Sc2Ir3Al9 (C2/c) was studied in r²SCAN, where its closest Ir–Al contact distance equals 2.49 Å and its closest Sc–Al contact distance equals 2.94 Å.
Within r²SCAN, Sr₂Zn₃InSn₄ intermetallic (P4̄m2, No. 115) is found to have a closest Zn–Sn contact distance of 2.62 Å, a closest In–Sn contact distance of 2.87 Å and a closest Sr–Sn contact distance of 3.62 Å.
Within r2SCAN+U, the cesium plutonium chloride Cs₃PuCl₇ (Cm, No. 8) is found to have a closest Pu–Cl contact distance of 2.60 Å and a closest Cs–Cl contact distance of 3.37 Å.
Within r2SCAN+rVV10, BaGd2S4 (Pnma) is found to have a closest Gd–S contact distance of 2.73 Å and a closest Ba–S contact distance of 3.20 Å.
Within r²SCAN, dicalcium diphosphate (C2/m, No. 12) is found to have a closest P–O contact distance of 1.52 Å and a closest Ca–O contact distance of 2.32 Å.
BaAuAl₃ intermetallic (Cmcm, No. 63) was studied in r²SCAN, where its closest Au–Al contact distance equals 2.66 Å and its closest Ba–Al contact distance equals 3.39 Å.
Sc₃Mn₃Ge₂Si (P6̄2m, No. 189) was studied in r²SCAN, where its closest Mn–Si contact distance equals 2.52 Å, its closest Mn–Ge contact distance equals 2.61 Å and its closest Sc–Si contact distance equals 2.79 Å.
Within r2SCAN+rVV10, Ta₂NbTe₄Se₂ (P3m1, No. 156) is found to have a closest Nb–Se contact distance of 2.64 Å and a closest Ta–Te contact distance of 2.78 Å.